formula & case & functional & remark & result \\
\hline
reaction Ru(chd)* → Ru* + chd* on Ru(10-15) & chd: 1,3-cyclohexadiene & RPBE//rev-vdW-DF2 & this method puts whole depositions too far uphill & reaction energy (each species adsorbed separately) -0.04 eV \\
gas-phase dissociative electron attachment e⁻ + Ge(hmds) → Ge + hmds⁻ & hmds: bis(trimethylsilyl)amido & r2SCAN-D4//ωB97X-D3(BJ) & not checked against measurements; an atom's spin-orbit lowering may be too small & thermochemical threshold energy at 0 K 1.22 eV \\